As measured, ZnSe (zincblende, F-43m) has a hole mass of 0.6 m_e (300 K). 6H-ZnSe was studied in GGA-PBEsol, where its hole effective mass (harmonic mean over directions) equals 0.236 mₑ.
LaYO$_{3}$ in No. 156 ((0001)-plane biaxial strain: +1.2%) was studied in TPSS (remark: doubtful), where its hole effective mass (harmonic mean over directions) equals 1.191 mₑ.